Calculated properties

Ca2Rh3IrSi4 in #115 was studied in r2SCAN, where its quadrupole coupling size (Ir) equals 357 MHz and its highest NQR line (Ir) equals 178 MHz.
Within r2SCAN, CrPd4Au in #12 is found to have a field gradient's asymmetry (Cr) of 0.42, a field gradient Vzz (Au) of 7.32 ×10²¹ V/m² and a field gradient's asymmetry (Au) of 0.40.
Within r2SCAN, the 193Ir Mössbauer spectrum of Ir2InB2 in Fddd is found to have a quadrupole splitting (Ir) of 4.95 mm/s, a field gradient Vzz (Ir) of 32.1 ×10²¹ V/m² and a field gradient's asymmetry (Ir) of 0.00.
Within r2SCAN, the Mössbauer hyperfine parameters of 197Au in LaAu2Ga2 in #139 is found to have a quadrupole splitting (Au) of -0.42 mm/s, a field gradient Vzz (Au) of -3.93 ×10²¹ V/m² and a field gradient's asymmetry (Au) of 0.00.
Within DD-RSH-CAM, Sb on Y's site in cubic Y2O3 in Ia-3 (site 8a at 0 0 0) is found to have a transition level above valence band (+2/0) of 4.31 eV, a transition level below conduction band (+2/0) of 2.76 eV, a transition level above valence band (0/-2) of 5.61 eV and a transition level below conduction band (0/-2) of 1.45 eV.
YMgSb2 in #129 was studied in r2SCAN+rVV10, where its energy above hull equals 122 meV/atom, its cohesive energy equals 3.72 eV/atom, its states at Fermi level equals 0.24 per eV per atom, its unenhanced Sommerfeld coefficient equals 2.28 mJ/(mol K²) and its formation energy with spin-orbit coupling equals -0.784 eV/atom.
The 197Au Mössbauer spectrum of Pd5AuTe in P4/mmm was studied in r2SCAN, where its quadrupole splitting (Au) equals 0.10 mm/s, its field gradient Vzz (Au) equals 0.98 ×10²¹ V/m² and its field gradient's asymmetry (Au) equals 0.00.
Within HSE06 + spin-orbit coupling, electrons in Sr2Mg2As3 in C2/m is found to have a Seebeck coefficient at 600 K (doping 1e+21 per cm³) of -22 μV/K.
Within r2SCAN + spin-orbit coupling, MnRh4Ir in #65 is found to have a magnetic anisotropy constant of 1.51 MJ/m³, a magnetic anisotropy energy of 0.78 meV per magnetic atom, a magnetic anisotropy field of 14 T, a magnetic hardness parameter of 4.99 and a bound on the energy product of 15 kJ/m³.
Within r2SCAN + spin-orbit coupling, Ca3MnN3 in #176 is found to have an orbital moments (spins along a, Mn) of -0.001 μB.
The point defect Rh_{i} in RhF3 in #167 (in the growth limit that most favours this defect) was studied in r2SCAN with HSE06 band edges, where its formation energy with Fermi level at valence band top (charge +2) equals 1.28 eV.
YVPd6 in #123 was studied in r2SCAN + spin-orbit coupling, where its magnetic anisotropy constant equals -0.15 MJ/m³.
Within r2SCAN + spin-orbit coupling, FePd12Cu3 in #123 is found to have an orbital moments (spins along c, Fe) of 0.066 μB and an orbital moments (spins along a, Fe) of 0.062 μB.
Within r2SCAN, IrPd2Al8 in C2/m is found to have a field gradient Vzz (Ir) of 19.8 ×10²¹ V/m², a field gradient's asymmetry (Ir) of 0.83, a quadrupole coupling size (Ir) of 390 MHz and a highest NQR line (Ir) of 216 MHz.
Within r2SCAN + spin-orbit coupling, Y2NiRh3 in #194 is found to have a magnetic anisotropy constant of -0.39 MJ/m³ and a magnetic anisotropy energy of -0.25 meV per magnetic atom.
Within r2SCAN+rVV10 with HSE06 band edges, a GeSb2Te4(0001) (R-3m)/Al5C3N(0001) (P63/mmc) heterostructure (remark: this method missed its lab check) is found to have a conduction offset (film less substrate) of -1.61 eV.
LaCoSi2 in Cmcm was studied in r2SCAN + spin-orbit coupling, where its orbital moments (spins along [0.69 1 −0.80], Co) equals 0.043 μB and its orbital moments (spins along [1 −0.07 −0.56], Co) equals 0.038 μB.
BaCo2S3 in #63 was studied in r2SCAN, where its Curie Weiss temperature equals -764 K.
HfVAl2 in #123 was studied in r2SCAN + spin-orbit coupling, where its magnetic anisotropy constant equals -0.57 MJ/m³ and its magnetic anisotropy energy equals -0.24 meV per magnetic atom.
TlSbO2 in #15 was studied in r2SCAN+rVV10, where its rms displacement along one axis at 0 K (Tl) equals 0.041 Å, its rms displacement along one axis at 0 K (Sb) equals 0.039 Å and its rms displacement along one axis at 0 K (O) equals 0.063 Å.
SrP3 in #12 was studied in HSE06 + spin-orbit coupling, where its undoped Seebeck coefficient (best conducting, 600 K) equals -5 μV/K and its undoped Seebeck coefficient (best conducting, 900 K) equals 7 μV/K.
Within r2SCAN, KAgP2O6 in #14 (300 K) is found to have a median free path (heat carriers) of 3.1 nm.
BaCu2O3 in Cmmm was studied in r2SCAN shifted to the HSE06 gap, where its Abbe number equals 8.1.
Within r2SCAN, ScCoNiZn in #216 is found to have a mean spins by Hirshfeld partitioning (Co) of 1.18 μB.
PuNF in R-3m was studied in r2SCAN, where its formation energy equals -2.64 eV/atom.
Within r2SCAN, Ba2Pd6AuSb in C2/m is found to have a quadrupole coupling size (Au) of 551 MHz and a highest NQR line (Au) of 278 MHz.
Within r2SCAN with HSE06 band edges, the point defect S_{F} in tilasite (CaMg(AsO4)F) (in the growth limit that most favours this defect) (remark: further charges may be stable) is found to have a formation energy with Fermi level at valence band top (charge +2) of -0.78 eV.
ScTiCoRh in #99 was studied in r2SCAN + spin-orbit coupling, where its orbital moments (spins along a, Rh) equals 0.011 μB.
VMnAl in P3m1 was studied in r2SCAN + spin-orbit coupling, where its magnetic anisotropy constant equals -0.19 MJ/m³ and its magnetic anisotropy energy equals -0.024 meV per magnetic atom.
Mg8Au2Ga3 in #65 was studied in r2SCAN, where its field gradient Vzz (Au) equals 6.55 ×10²¹ V/m², its field gradient's asymmetry (Au) equals 0.34, its quadrupole coupling size (Au) equals 86.7 MHz and its highest NQR line (Au) equals 44.2 MHz.
Within HSE06, Ba2RhHfO6 in #225 is found to have a sizes of the largest moments within atomic spheres (Rh) of 0.63 μB.
LiMn2F7 in #15 was studied in r2SCAN+U, where its computed band gap equals 1.56 eV.